Simulation summary

Within DFT (r2SCAN), an O atom (bonded to 1 In, 1 Ga and 1 Zn; 3.53 Å from the defect) at interstitial H (charge -1; as a hydroxyl; nearest metals In at 2.6 Å, Zn at 2.6 Å, Ga at 2.7 Å, Ga at 2.8 Å and In at 3.0 Å) in am-InGaZnO4 (remark: such values missed their lab check; a learned potential made the glass; metals trap two of the electrons, and in HSE06 such forms are almost never as stable as charge +1; includes a lasting rearrangement of the glass) is found to have a C_Q (e²qQ/h) of ¹⁷O of 5.84 MHz and a quadrupolar asymmetry parameter η_Q of 0.15.
Within DFT (r2SCAN), an O atom (bonded to 1 In, 1 Ga and 2 Zn; 3.12 Å from the defect) at interstitial H (charge -1; as a hydroxyl; nearest metals Ga at 2.5 Å, Ga at 2.6 Å, Zn at 2.7 Å, Zn at 2.7 Å and Zn at 3.0 Å) in amorphous multicomponent oxide with In, Ga and Zn cations in a mole ratio of 2:1:2 (remark: such values missed their lab check; a learned potential made the glass; it may ionize in a larger cell; metals trap two of the electrons, and in HSE06 such forms are almost never as stable as charge +1; includes a lasting rearrangement of the glass) is found to have a C_Q (e²qQ/h) of ¹⁷O of 1.56 MHz and a quadrupolar asymmetry parameter η_Q of 0.87.
Within DFT (r2SCAN), an O atom (bonded to 4 In; 3.32 Å from the defect) at interstitial H (charge -1; as a hydroxyl; nearest metals In at 2.7 Å, In at 2.7 Å, In at 3.0 Å, In at 3.3 Å and In at 3.5 Å) in amorphous multicomponent oxide with In, Ga and Zn cations in a mole ratio of 3:1:1 (remark: such values missed their lab check; a learned potential made the glass; it may ionize in a larger cell; metals trap two of the electrons, and in HSE06 such forms are almost never as stable as charge +1) is found to have a C_Q (e²qQ/h) of ¹⁷O of 3.15 MHz and a quadrupolar asymmetry parameter η_Q of 0.76.
An O atom (bonded to 1 Ga and 3 Zn; 3.53 Å from the defect) at an O vacancy holding two H (charge +2; as one H on metal and a hydroxyl; the missing O was bonded to 2 Ga and 1 Zn; nearest metals Ga at 1.4 Å, Zn at 1.9 Å, Ga at 2.3 Å, Zn at 3.6 Å and Zn at 3.6 Å) in amorphous Ga-Zn-O with Ga:Zn = 1:5 was studied in HSE06 on r²SCAN geometries (remark: such values missed their lab check; a learned potential made the glass; includes a lasting rearrangement of the glass), where its C_Q (e²qQ/h) of ¹⁷O equals 1.64 MHz.
An O atom (bonded to 2 In and 2 Ga at 1.86 to 2.53 Å) in amorphous In-Ga-O with In:Ga = 1:1 (defect-free, quenched sample 4) was studied in DFT (r2SCAN) (remark: such values missed their lab check; a learned potential made the glass), where its C_Q (e²qQ/h) of ¹⁷O equals 3.99 MHz and its quadrupolar asymmetry parameter η_Q equals 0.42.
Within DFT (r2SCAN), an O atom (bonded to 1 In and 2 Ga; 2.79 Å from the defect) at interstitial H (charge -1; as H on metal; nearest metals In at 1.9 Å, In at 2.0 Å, Zn at 2.8 Å, In at 2.9 Å and Ga at 3.2 Å) in amorphous In-Ga-Zn oxide (In:Ga:Zn = 1:4:1) (remark: such values missed their lab check; a learned potential made the glass; usually not the lowest form at this charge) is found to have a C_Q (e²qQ/h) of ¹⁷O of 4.61 MHz and a quadrupolar asymmetry parameter η_Q of 0.34.
An O atom (of a hydroxyl; neighbours Ga at 1.89 Å (which has 4 O), In at 2.22 Å (6 O); H at 0.966 Å; 0.97 Å from the defect) at interstitial H (charge +1; as a hydroxyl; nearest metals Ga at 2.5 Å, In at 2.7 Å, In at 3.0 Å, In at 3.3 Å and Zn at 3.5 Å) in amorphous In-Ga-Zn oxide (In:Ga:Zn = 2:1:1) was studied in DFT (r2SCAN) (remark: such values missed their lab check; a learned potential made the glass; the sign means little, as η is near 1), where its C_Q (e²qQ/h) of ¹⁷O equals -6.26 MHz and its quadrupolar asymmetry parameter η_Q equals 0.98.
An O atom (bonded to 2 In and 2 Ga; 3.36 Å from the defect) at an O vacancy (charge +2; the missing O was bonded to 3 Ga; nearest metals Ga at 1.9 Å, Ga at 1.9 Å, Ga at 2.4 Å, Zn at 2.7 Å and Zn at 3.1 Å) in amorphous multicomponent oxide with In, Ga and Zn cations in a mole ratio of 1:3:2 was studied in HSE06 on r²SCAN geometries (remark: such values missed their lab check; a learned potential made the glass), where its C_Q (e²qQ/h) of ¹⁷O equals 2.51 MHz.
Within DFT (r2SCAN), an O atom (bonded to 3 In and 1 Ga; 2.73 Å from the defect) at an O vacancy (charge +2; the missing O was bonded to 2 In and 2 Ga; nearest metals In at 2.2 Å, Ga at 2.4 Å, In at 2.5 Å, Ga at 2.6 Å and Ga at 3.4 Å) in amorphous In-Ga-O with In:Ga = 3:1 (remark: such values missed their lab check; a learned potential made the glass; includes a lasting rearrangement of the glass) is found to have a C_Q (e²qQ/h) of ¹⁷O of 2.31 MHz and a quadrupolar asymmetry parameter η_Q of 0.88.
Within HSE06 on r²SCAN geometries, an O atom (bonded to 1 In and 2 Ga; to 2 In and 2 Ga without the defect; 2.77 Å from the defect) at an O vacancy (charge +2; the missing O was bonded to 2 In and 2 Ga; nearest metals Ga at 2.2 Å, In at 2.3 Å, In at 2.5 Å, Ga at 2.8 Å and Zn at 3.3 Å) in amorphous multicomponent oxide with In, Ga and Zn cations in a mole ratio of 4:1:1 (remark: such values missed their lab check; a learned potential made the glass; includes a lasting rearrangement of the glass) is found to have a C_Q (e²qQ/h) of ¹⁷O of 4.09 MHz.
An O atom (bonded to 3 In and 1 Zn at 2.01 to 2.50 Å) in amorphous In-Zn oxide (In:Zn = 2:1) (defect-free, quenched sample 1) was studied in DFT (r2SCAN) (remark: such values missed their lab check; a learned potential made the glass), where its C_Q (e²qQ/h) of ¹⁷O equals 2.71 MHz and its quadrupolar asymmetry parameter η_Q equals 0.36.
An O atom (bonded to 1 In and 3 Zn; 2.83 Å from the defect) at an O vacancy holding one H (charge +1; as H on metal; the missing O was bonded to 2 In and 2 Zn; nearest metals Zn at 2.0 Å, Zn at 2.1 Å, In at 2.1 Å, In at 2.4 Å and Zn at 3.4 Å) in amorphous In-Zn-O with In:Zn = 1:2 was studied in LAK on r²SCAN geometries (remark: such values missed their lab check; a learned potential made the glass), where its C_Q (e²qQ/h) of ¹⁷O equals -3.98 MHz.
An O atom (bonded to 1 In and 3 Zn; 2.69 Å from the defect) at an O vacancy holding two H (charge 0; as two H on metals; the missing O was bonded to 1 In and 3 Zn; nearest metals Zn at 1.8 Å, In at 2.1 Å, Zn at 2.1 Å, Zn at 2.6 Å and Zn at 3.5 Å) in amorphous In-Ga-Zn oxide (In:Ga:Zn = 1:1:2) was studied in LAK on r²SCAN geometries (remark: such values missed their lab check; a learned potential made the glass), where its C_Q (e²qQ/h) of ¹⁷O equals -1.33 MHz.
Within LAK on r²SCAN geometries, an O atom (bonded to 1 In and 2 Ga; 2.73 Å from the defect) at an O vacancy holding one H (charge -1; as H on metal; the missing O was bonded to 1 In, 2 Ga and 1 Zn; nearest metals Zn at 1.8 Å, In at 2.2 Å, Ga at 2.4 Å, Ga at 3.1 Å and Zn at 3.4 Å) in amorphous multicomponent oxide with In, Ga and Zn cations in a mole ratio of 1:2:1 (remark: such values missed their lab check; a learned potential made the glass; it may ionize in a larger cell; metals trap two of the electrons, and in HSE06 such forms are almost never as stable as charge +1) is found to have a C_Q (e²qQ/h) of ¹⁷O of 5.07 MHz.
An O atom (bonded to 3 In and 1 Zn at 1.99 to 2.38 Å) in amorphous In-Zn-O with In:Zn = 1:3 (defect-free, quenched sample 2) was studied in HSE06 on r²SCAN geometries (remark: such values missed their lab check; a learned potential made the glass), where its C_Q (e²qQ/h) of ¹⁷O equals 1.61 MHz.
An O atom (bonded to 1 Ga and 3 Zn; 2.92 Å from the defect) at an O vacancy holding two H (charge 0; as two H on metals; the missing O was bonded to 2 Ga and 1 Zn; nearest metals Zn at 1.9 Å, Ga at 1.9 Å, Ga at 2.1 Å, Ga at 3.0 Å and Ga at 3.1 Å) in amorphous multicomponent oxide with In, Ga and Zn cations in a mole ratio of 1:1:4 was studied in HSE06 on r²SCAN geometries (remark: such values missed their lab check; a learned potential made the glass; includes a lasting rearrangement of the glass), where its C_Q (e²qQ/h) of ¹⁷O equals -3.83 MHz.
An O atom (bonded to 2 In, 1 Ga and 1 Zn at 1.87 to 2.46 Å) in amorphous multicomponent oxide with In, Ga and Zn cations in a mole ratio of 10:1:1 (defect-free, quenched sample 1) was studied in r²SCAN with semicore states (remark: such values missed their lab check; a learned potential made the glass), where its C_Q (e²qQ/h) of ¹⁷O equals 3.49 MHz.
An O atom (bonded to 1 In and 3 Zn at 2.00 to 2.06 Å) in amorphous In-Zn-O with In:Zn = 1:1 (defect-free, quenched sample 3) was studied in DFT (r2SCAN) (remark: such values missed their lab check; a learned potential made the glass), where its C_Q (e²qQ/h) of ¹⁷O equals -2.49 MHz and its quadrupolar asymmetry parameter η_Q equals 0.41.
An O atom (bonded to 2 In and 1 Ga at 1.83 to 2.18 Å) in amorphous multicomponent oxide with In, Ga and Zn cations in a mole ratio of 4:2:3 (defect-free, quenched sample 5) was studied in LAK on r²SCAN geometries (remark: such values missed their lab check; a learned potential made the glass), where its C_Q (e²qQ/h) of ¹⁷O equals 4.07 MHz.
Within HSE06 on r²SCAN geometries, an O atom (bonded to 3 In and 1 Zn at 1.94 to 2.38 Å) in amorphous multicomponent oxide with In, Ga and Zn cations in a mole ratio of 2:1:3 (defect-free, quenched sample 2) (remark: such values missed their lab check; a learned potential made the glass) is found to have a C_Q (e²qQ/h) of ¹⁷O of 4.79 MHz.
An O atom (bonded to 1 In, 1 Ga and 2 Zn; 2.59 Å from the defect) at an O vacancy holding one H (charge -1; as H on metal; the missing O was bonded to 1 Ga and 2 Zn; nearest metals In at 1.6 Å, In at 1.8 Å, Zn at 1.9 Å, Zn at 3.5 Å and In at 3.6 Å) in amorphous multicomponent oxide with In, Ga and Zn cations in a mole ratio of 5:1:3 was studied in DFT (r2SCAN) (remark: such values missed their lab check; a learned potential made the glass; it may ionize in a larger cell; metals trap two of the electrons, and in HSE06 such forms are almost never as stable as charge +1), where its C_Q (e²qQ/h) of ¹⁷O equals -2.02 MHz and its quadrupolar asymmetry parameter η_Q equals 0.57.
An O atom (bonded to 1 Ga and 2 Zn at 1.81 to 1.98 Å) in amorphous Ga-Zn-O with Ga:Zn = 1:2 (defect-free, quenched sample 1) was studied in HSE06 on r²SCAN geometries (remark: such values missed their lab check; a learned potential made the glass; the sign means little, as η is near 1), where its C_Q (e²qQ/h) of ¹⁷O equals 4.33 MHz.
An O atom (bonded to 1 In, 2 Ga and 1 Zn; 3.96 Å from the defect) at an O vacancy holding two H (charge +2; as one H on metal and a hydroxyl; the missing O was bonded to 2 In, 1 Ga and 1 Zn; nearest metals Ga at 1.8 Å, In at 2.2 Å, Zn at 2.5 Å, In at 2.5 Å and In at 3.6 Å) in amorphous multicomponent oxide with In, Ga and Zn cations in a mole ratio of 2:3:1 was studied in HSE06 on r²SCAN geometries (remark: such values missed their lab check; a learned potential made the glass), where its C_Q (e²qQ/h) of ¹⁷O equals 3.27 MHz.
Within LAK on r²SCAN geometries, an O atom (bonded to 3 In and 1 Zn; 3.42 Å from the defect) at an O vacancy (charge +2; the missing O was bonded to 2 In and 1 Ga; nearest metals In at 2.2 Å, In at 2.5 Å, Ga at 3.0 Å, Ga at 3.1 Å and In at 3.3 Å) in amorphous multicomponent oxide with In, Ga and Zn cations in a mole ratio of 3:1:2 (remark: such values missed their lab check; a learned potential made the glass; includes a lasting rearrangement of the glass; the sign means little, as η is near 1) is found to have a C_Q (e²qQ/h) of ¹⁷O of 1.61 MHz.
Within LAK on r²SCAN geometries, an O atom (bonded to 2 In and 1 Ga at 1.86 to 2.27 Å) in amorphous In-Ga-Zn oxide (In:Ga:Zn = 2:2:1) (defect-free, quenched sample 6) (remark: such values missed their lab check; a learned potential made the glass) is found to have a C_Q (e²qQ/h) of ¹⁷O of 4.66 MHz.
Within HSE06 on r²SCAN geometries, an O atom (bonded to 3 Ga at 1.84 to 1.94 Å) in am-Ga2O3 (defect-free, quenched sample 3) (remark: such values missed their lab check; a learned potential made the glass) is found to have a C_Q (e²qQ/h) of ¹⁷O of 4.09 MHz.